Simulation summary

When Ni_Ge in cubic Cr₃Ge (space group Pm3̄n) (1 of 8 replaced) is calculated with DFT (LDA) (remark: doubtful: it includes the strain energy of another functional's geometry), the substitution energy is 0.81 eV.
We ran DFT-PBEsol on Sb_Se (next to 1 Cu and 1 Nb) in monoclinic KCu₂NbSe₄ (space group Pm) (1 of 16 replaced) (remark: doubtful) and found that its substitution energy is 2.31 eV.
When a lutetium substitutional on antimony (site 1 of 3) in hexagonal Sb₂Te (space group P3̄m1) (1 of 24 replaced) is calculated with r²SCAN+D4, the substitution energy is -1.38 eV.
When In_Al (5-fold site) in hexagonal CaPt₄Al₆ (space group P6̄m2) (1 of 18 replaced) is calculated with MACE-MPA-0 (machine-learned potential), the substitution energy is 1.18 eV.
We ran DFT-HSE06 on As_Se (next to 3 Cd and 1 Mg) in rhombohedral MgCd₅S₂Se₄ (space group R3) (1 of 8 replaced) and found that its substitution energy is 2.54 eV.
When a vanadium atom occupying a Mo lattice site in tetragonal MoCuAl₄ (space group P4/mmm) (1 of 4 replaced) is calculated with optB88-vdW (remark: doubtful: it includes the strain energy of another functional's geometry), the substitution energy is 0.11 eV.
When Cr_Fe in tetragonal Ta₄FeCu (space group P4/mcc) (1 of 4 replaced) is calculated with MACE-MPA-0 (machine-learned potential), the substitution energy is 0.78 eV.
We ran optB88-vdW on a sodium substitutional on scandium in NaCl-type scandium monosulfide (1 of 16 replaced) (remark: doubtful: it includes the strain energy of another functional's geometry) and found that its substitution energy is 0.46 eV.
We ran MACE-MPA-0 (machine-learned potential) on K_Sr in tetragonal SrPtAs (space group I4₁md) (1 of 10 replaced) and found that its substitution energy is 1.97 eV.
We ran DFT-HSE06 on N_O (site 8 of 9) in monoclinic aluminium oxide (space group Pm) (1 of 18 replaced) (remark: doubtful: it includes the strain energy of another functional's geometry) and found that its substitution energy is 5.40 eV.
When S substituting for O (next to 2 Pt) in Ca2PtO4 (space group Pbam) (1 in 16) is calculated with DFT-PBEsol, the substitution energy is 1.64 eV.
We ran r²SCAN+D3(BJ) on Cl_S (next to 3 Nb) in trigonal NbPtS₄ (space group P3̄m1) (1 of 16 replaced) and found that its substitution energy is -0.72 eV.
We ran vdW-DF2 on Mo_Ta in monoclinic MgSc₂TaN₄ (space group P2/m) (1 of 4 replaced) and found that its substitution energy is 1.77 eV.
We ran DFT (LDA) on Bi_Te in tetragonal ordered Cd₀.₇₅Hg₀.₂₅Te (space group I4̄2m) (1 of 16 replaced) (remark: doubtful: it includes the strain energy of another functional's geometry) and found that its substitution energy is 1.63 eV.
We ran PET-OMat-S (machine-learned potential) on Ir_Pb in massicot (lead monoxide) (1 of 16 replaced) (remark: doubtful: it includes the strain energy of another functional's geometry) and found that its substitution energy is 3.43 eV.
We ran r²SCAN+D3(BJ)-ATM on Pt_Ir in monoclinic CuIrS₂ (space group P2₁/m) (1 of 8 replaced) and found that its substitution energy is 0.79 eV.